DFT results

[TASK] Mg2In2Te5 (space group P-3m1): theoretical smallest vertical gap minus fundamental gap at the TASK level = 0.00 eV
[HSE06+D3] BiAsS3 (space group Pnma): net magnetization = 0.0 μB/atom